Simulation summary

the gas-phase ligand exchange ZrCl4 + BBr3 → ZrBrCl3 + BBr2Cl by transition-state theory with Eckart tunneling on CCSD(T)//ωB97X-D3(BJ) (remark: not checked against measurements; its basis overbinds saddles with such heavy atoms, so the barrier is probably too low) -> log10 rate constant (cm3 molecule-1 s-1, 100 °C, high-P limit) -15.9, log10 rate constant (cm3 molecule-1 s-1, 200 °C, high-P limit) -15.7, log10 rate constant (cm3 molecule-1 s-1, 300 °C, high-P limit) -15.5, log10 rate constant (cm3 molecule-1 s-1, 400 °C, high-P limit) -15.4
insertion reaction Sn(CH$_{3}$)$_{4}$ + SiF$_{2}$ → Sn(SiF$_{2}$CH$_{3}$)(CH$_{3}$)$_{3}$ in the gas phase by transition-state theory with Eckart tunneling on PBE0-D3(BJ)//ωB97X-D3(BJ) (remark: the same calculation in ωB97M-V missed its lab check on rates; may be far slower at low pressure) -> log10 rate constant (cm3 molecule-1 s-1, 100 °C, high-P limit) -23.1, log10 rate constant (cm3 molecule-1 s-1, 200 °C, high-P limit) -21.3, log10 rate constant (cm3 molecule-1 s-1, 300 °C, high-P limit) -20.0, log10 rate constant (cm3 molecule-1 s-1, 400 °C, high-P limit) -19.1
homogeneous gas-phase protolytic reaction between Co(CH$_{2}$CHCH$_{2}$)(CO)$_{3}$ and HI producing CoI(CO)$_{3}$ and CH$_{3}$CHCH$_{2}$ by transition-state theory with Eckart tunneling on r²SCAN-D4//ωB97X-D3(BJ) (remark: the same calculation in ωB97M-V missed its lab check on rates; needs a change of spin, so may be far slower; a path in another spin may be far faster) -> decadic logarithm of the infinite-pressure rate coefficient in cm³ s⁻¹ molecule⁻¹ for the singlet route at 100 °C -23.1, decadic logarithm of the infinite-pressure rate coefficient in cm³ s⁻¹ molecule⁻¹ for the singlet route at 200 °C -21.1, decadic logarithm of the infinite-pressure rate coefficient in cm³ s⁻¹ molecule⁻¹ for the singlet route at 300 °C -19.7, decadic logarithm of the infinite-pressure rate coefficient in cm³ s⁻¹ molecule⁻¹ for the singlet route at 400 °C -18.7
the gas-phase ligand exchange Al(CH3)2Cl + BBr3 → Al(CH3)BrCl + BBr2CH3 by transition-state theory with Eckart tunneling on r²SCAN-D4//ωB97X-D3(BJ) (remark: not checked against measurements) -> log10 rate constant (cm3 molecule-1 s-1, 100 °C, high-P limit) -17.1, log10 rate constant (cm3 molecule-1 s-1, 200 °C, high-P limit) -16.8, log10 rate constant (cm3 molecule-1 s-1, 300 °C, high-P limit) -16.5, log10 rate constant (cm3 molecule-1 s-1, 400 °C, high-P limit) -16.2
the gas-phase protolysis GeH3I + HI → GeH2I2 + H2 by transition-state theory with Eckart tunneling on CCSD(T)//ωB97X-D3(BJ) (remark: the same calculation in ωB97M-V missed its lab check on rates; its basis overbinds saddles with such heavy atoms, so the barrier is probably too low) -> log10 rate constant (cm3 molecule-1 s-1, 100 °C, high-P limit) -35.1, log10 rate constant (cm3 molecule-1 s-1, 200 °C, high-P limit) -30.3, log10 rate constant (cm3 molecule-1 s-1, 300 °C, high-P limit) -27.2, log10 rate constant (cm3 molecule-1 s-1, 400 °C, high-P limit) -25.0
homogeneous gas-phase protolytic reaction between PtF$_{6}$ and HI producing PtF$_{5}$I and HF by transition-state theory with Eckart tunneling on CCSD(T)//ωB97X-D3(BJ) (remark: the same calculation in ωB97M-V missed its lab check on rates; in ωB97M-V at 300 °C it's limited by collisions, so only an upper bound; one step's saddle wasn't found in DFT; overstated, as the saddle lies below the reactants; strong spin-orbit coupling is left out; its basis overbinds saddles with such heavy atoms, so the barrier is probably too low) -> log10 rate constant (cm3 molecule-1 s-1, 100 °C, high-P limit) -9.6, log10 rate constant (cm3 molecule-1 s-1, 200 °C, high-P limit) -9.6, log10 rate constant (cm3 molecule-1 s-1, 300 °C, high-P limit) -9.5, log10 rate constant (cm3 molecule-1 s-1, 400 °C, high-P limit) -9.5
gas-phase silylation Ir(EtCp)(CO)2 + SiH4 → Ir(SiH3)(CO)2 + EtCpH, EtCpH: 1-ethylcyclopentadiene by transition-state theory with Eckart tunneling on PBE0-D3(BJ)//ωB97X-D3(BJ) (remark: not checked against measurements) -> log10 rate constant (cm3 molecule-1 s-1, 100 °C, high-P limit) -29.6, log10 rate constant (cm3 molecule-1 s-1, 200 °C, high-P limit) -26.3, log10 rate constant (cm3 molecule-1 s-1, 300 °C, high-P limit) -24.1, log10 rate constant (cm3 molecule-1 s-1, 400 °C, high-P limit) -22.5
gas-phase reaction HfCpCl3 + cyclo[CH2SiH2CH2SiH2] → Hf(CH2SiH2CH2SiH2(cyclo[CHCHCHCHCH]))Cl3, second reactant: a molecular model of a carbosilane ring of two Si; surface modeled: a low-k organosilicate by transition-state theory with Eckart tunneling on r²SCAN-D4//ωB97X-D3(BJ) (remark: not checked against measurements; another of the model's groups binds in the highest saddle, which may lie too low) -> log10 rate constant (cm3 molecule-1 s-1, 100 °C, high-P limit) -43.3, log10 rate constant (cm3 molecule-1 s-1, 200 °C, high-P limit) -37.6, log10 rate constant (cm3 molecule-1 s-1, 300 °C, high-P limit) -33.8, log10 rate constant (cm3 molecule-1 s-1, 400 °C, high-P limit) -31.2
homogeneous gas-phase protolytic reaction between Sn(CH$_{3}$)I$_{3}$ and HI producing SnI$_{4}$ and CH$_{4}$ by transition-state theory with Eckart tunneling on PBE0-D3(BJ)//ωB97X-D3(BJ) (remark: the same calculation in ωB97M-V missed its lab check on rates) -> log10 rate constant (cm3 molecule-1 s-1, 100 °C, high-P limit) -31.2, log10 rate constant (cm3 molecule-1 s-1, 200 °C, high-P limit) -27.6, log10 rate constant (cm3 molecule-1 s-1, 300 °C, high-P limit) -25.2, log10 rate constant (cm3 molecule-1 s-1, 400 °C, high-P limit) -23.5
gas-phase protolysis TaH3Cp2 + CH3C(O)OH → TaH3(CH3C(O)O)Cp + CpH by transition-state theory with Eckart tunneling on ωB97M-V//ωB97X-D3(BJ) (remark: this method missed its lab check on rates; part of the path wasn't followed, so the barrier may be higher) -> log10 rate constant (cm3 molecule-1 s-1, 100 °C, high-P limit) -35.8, log10 rate constant (cm3 molecule-1 s-1, 200 °C, high-P limit) -31.4, log10 rate constant (cm3 molecule-1 s-1, 300 °C, high-P limit) -28.4, log10 rate constant (cm3 molecule-1 s-1, 400 °C, high-P limit) -26.3
silyl-transfer reaction SiBr$_{4}$ + Si$_{2}$Cl$_{6}$ → SiBr$_{3}$SiCl$_{3}$ + SiBrCl$_{3}$ in the gas phase by transition-state theory with Eckart tunneling on PW6B95-D3(BJ)//ωB97X-D3(BJ) (remark: not checked against measurements) -> log10 rate constant (cm3 molecule-1 s-1, 100 °C, high-P limit) -57.5, log10 rate constant (cm3 molecule-1 s-1, 200 °C, high-P limit) -48.6, log10 rate constant (cm3 molecule-1 s-1, 300 °C, high-P limit) -42.8, log10 rate constant (cm3 molecule-1 s-1, 400 °C, high-P limit) -38.7
the gas-phase insertion Pt(CH3)3Cp + SiF2 → Pt(SiF2CH3)(CH3)2Cp by transition-state theory with Eckart tunneling on PBE0-D3(BJ)//ωB97X-D3(BJ) (remark: the same calculation in ωB97M-V missed its lab check on rates; spin-contaminated; may be far slower at low pressure) -> log10 rate constant (cm3 molecule-1 s-1, 100 °C, high-P limit) -23.9, log10 rate constant (cm3 molecule-1 s-1, 200 °C, high-P limit) -22.0, log10 rate constant (cm3 molecule-1 s-1, 300 °C, high-P limit) -20.7, log10 rate constant (cm3 molecule-1 s-1, 400 °C, high-P limit) -19.8
gas-phase Si(CH$_{3}$)$_{3}$(N(CH$_{3}$)$_{2}$) + CH$_{3}$SH ⟶ Si(CH$_{3}$)$_{3}$(SCH$_{3}$) + HN(CH$_{3}$)$_{2}$ by transition-state theory with Eckart tunneling on ωB97M-V//ωB97X-D3(BJ) (remark: this method missed its lab check on rates; part of the path wasn't followed, so the barrier may be higher) -> log10 rate constant (cm3 molecule-1 s-1, 100 °C, high-P limit) -27.6, log10 rate constant (cm3 molecule-1 s-1, 200 °C, high-P limit) -25.1, log10 rate constant (cm3 molecule-1 s-1, 300 °C, high-P limit) -23.4, log10 rate constant (cm3 molecule-1 s-1, 400 °C, high-P limit) -22.2
the gas-phase abstraction Ru(C6H6)(chd) + Br → Ru(cyclo[CH2CHCHCHCHCH])(C6H6) + HBr, chd: 1,3-cyclohexadiene by transition-state theory with Eckart tunneling on PW6B95-D3(BJ)//ωB97X-D3(BJ) (remark: not checked against measurements; overstated, as the saddle lies below the reactants; the pair may be trapped as a complex) -> log10 rate constant (cm3 molecule-1 s-1, 100 °C, high-P limit) -9.6, log10 rate constant (cm3 molecule-1 s-1, 200 °C, high-P limit) -9.6, log10 rate constant (cm3 molecule-1 s-1, 300 °C, high-P limit) -9.8, log10 rate constant (cm3 molecule-1 s-1, 400 °C, high-P limit) -10.1
the gas-phase ligand exchange WCl6 + GeH4 → WHCl5 + GeH3Cl by transition-state theory with Eckart tunneling on CCSD(T)//ωB97X-D3(BJ) (remark: not checked against measurements; part of the path wasn't followed, so the barrier may be higher; its basis overbinds saddles with such heavy atoms, so the barrier is probably too low) -> log10 rate constant (cm3 molecule-1 s-1, 100 °C, high-P limit) -26.0, log10 rate constant (cm3 molecule-1 s-1, 200 °C, high-P limit) -23.1, log10 rate constant (cm3 molecule-1 s-1, 300 °C, high-P limit) -21.2, log10 rate constant (cm3 molecule-1 s-1, 400 °C, high-P limit) -19.8
gas-phase oxidative addition Ru(tmm)(CO)2 + H2S → RuH(tmm)(SH)(CO)2, tmm: trimethylenemethane by transition-state theory with Eckart tunneling on PBE0-D3(BJ)//ωB97X-D3(BJ) (remark: the same calculation in ωB97M-V missed its lab check on rates; needs a change of spin, so may be far slower; may be far slower at low pressure; a path in another spin may be far faster) -> common logarithm of the limiting high-pressure second-order rate constant in cm³/(molecule·s) at 100 °C via the triplet pathway -27.6, common logarithm of the limiting high-pressure second-order rate constant in cm³/(molecule·s) at 200 °C via the triplet pathway -24.4, common logarithm of the limiting high-pressure second-order rate constant in cm³/(molecule·s) at 300 °C via the triplet pathway -22.2, common logarithm of the limiting high-pressure second-order rate constant in cm³/(molecule·s) at 400 °C via the triplet pathway -20.7
gas-phase protolysis MoO2(acac)2 + CH3OH → MoO2(CH3O)(acac) + Hacac, Hacac: acetylacetone (enol), acac: acetylacetonate by transition-state theory with Eckart tunneling on r²SCAN-D4//ωB97X-D3(BJ) (remark: the same calculation in ωB97M-V missed its lab check on rates; overstated, as the saddle lies below the reactants) -> log10 rate constant (cm3 molecule-1 s-1, 100 °C, high-P limit) -12.1, log10 rate constant (cm3 molecule-1 s-1, 200 °C, high-P limit) -12.7, log10 rate constant (cm3 molecule-1 s-1, 300 °C, high-P limit) -13.0, log10 rate constant (cm3 molecule-1 s-1, 400 °C, high-P limit) -13.3
homogeneous gas-phase protolytic reaction between SnHCl and H$_{2}$ producing SnH$_{2}$ and HCl by transition-state theory with Eckart tunneling on ωB97M-V//ωB97X-D3(BJ) (remark: this method missed its lab check on rates) -> log10 rate constant (cm3 molecule-1 s-1, 100 °C, high-P limit) -27.5, log10 rate constant (cm3 molecule-1 s-1, 200 °C, high-P limit) -24.1, log10 rate constant (cm3 molecule-1 s-1, 300 °C, high-P limit) -21.9, log10 rate constant (cm3 molecule-1 s-1, 400 °C, high-P limit) -20.4
the gas-phase ligand exchange Zr(N(CH3)2)4 + BH3 → ZrH(N(CH3)2)3 + BH2N(CH3)2 by transition-state theory with Eckart tunneling on r²SCAN-D4//ωB97X-D3(BJ) (remark: not checked against measurements; in ωB97M-V at 300 °C it's limited by collisions, so only an upper bound; a lower saddle may exist; overstated, as the saddle lies below the reactants; the pair may be trapped as a complex) -> log10 rate constant (cm3 molecule-1 s-1, 100 °C, high-P limit) -9.2, log10 rate constant (cm3 molecule-1 s-1, 200 °C, high-P limit) -9.2, log10 rate constant (cm3 molecule-1 s-1, 300 °C, high-P limit) -9.1, log10 rate constant (cm3 molecule-1 s-1, 400 °C, high-P limit) -9.1
gas-phase protolysis MgCp2 + HCl → MgCpCl + CpH by transition-state theory with Eckart tunneling on PW6B95-D3(BJ)//ωB97X-D3(BJ) (remark: the same calculation in ωB97M-V missed its lab check on rates; a lower saddle may exist) -> log10 rate constant (cm3 molecule-1 s-1, 100 °C, high-P limit) -15.5, log10 rate constant (cm3 molecule-1 s-1, 200 °C, high-P limit) -14.8, log10 rate constant (cm3 molecule-1 s-1, 300 °C, high-P limit) -14.3, log10 rate constant (cm3 molecule-1 s-1, 400 °C, high-P limit) -13.9
homogeneous gas-phase protolytic reaction between RuHF$_{4}$ and H$_{2}$ producing RuH$_{2}$F$_{3}$ and HF by transition-state theory with Eckart tunneling on PBE0-D3(BJ)//ωB97X-D3(BJ) (remark: the same calculation in ωB97M-V missed its lab check on rates; a lower saddle may exist; one step's saddle wasn't found in DFT; needs a change of spin, so may be far slower) -> log₁₀(k$_{∞}$/cm³ molecule⁻¹ s⁻¹) at 100 °C for the quartet pathway -28.4, log₁₀(k$_{∞}$/cm³ molecule⁻¹ s⁻¹) at 200 °C for the quartet pathway -25.2, log₁₀(k$_{∞}$/cm³ molecule⁻¹ s⁻¹) at 300 °C for the quartet pathway -22.9, log₁₀(k$_{∞}$/cm³ molecule⁻¹ s⁻¹) at 400 °C for the quartet pathway -21.2
gas-phase ligand-exchange reaction GeH$_{3}$Cl + SiH$_{4}$ → GeH$_{4}$ + SiH$_{3}$Cl by transition-state theory with Eckart tunneling on r²SCAN-D4//ωB97X-D3(BJ) (remark: not checked against measurements) -> log10 rate constant (cm3 molecule-1 s-1, 100 °C, high-P limit) -36.8, log10 rate constant (cm3 molecule-1 s-1, 200 °C, high-P limit) -31.5, log10 rate constant (cm3 molecule-1 s-1, 300 °C, high-P limit) -28.0, log10 rate constant (cm3 molecule-1 s-1, 400 °C, high-P limit) -25.6
the gas-phase ligand exchange MoF5 + SiH2I2 → MoF4I + SiH2FI by transition-state theory with Eckart tunneling on ωB97M-V//ωB97X-D3(BJ) (remark: not checked against measurements) -> log10 rate constant (cm3 molecule-1 s-1, 100 °C, high-P limit) -17.6, log10 rate constant (cm3 molecule-1 s-1, 200 °C, high-P limit) -17.2, log10 rate constant (cm3 molecule-1 s-1, 300 °C, high-P limit) -16.8, log10 rate constant (cm3 molecule-1 s-1, 400 °C, high-P limit) -16.6
the gas-phase abstraction Ti(N(CH3)2)2Cl2 + O → Ti(CH3NCH2)(N(CH3)2)Cl2 + OH by transition-state theory with Eckart tunneling on r²SCAN-D4//ωB97X-D3(BJ) (remark: not checked against measurements; in ωB97M-V at 300 °C it's limited by collisions, so only an upper bound; overstated, as the saddle lies below the reactants; the pair may be trapped as a complex) -> log10 rate constant (cm3 molecule-1 s-1, 100 °C, high-P limit) -9.2, log10 rate constant (cm3 molecule-1 s-1, 200 °C, high-P limit) -9.2, log10 rate constant (cm3 molecule-1 s-1, 300 °C, high-P limit) -9.1, log10 rate constant (cm3 molecule-1 s-1, 400 °C, high-P limit) -9.1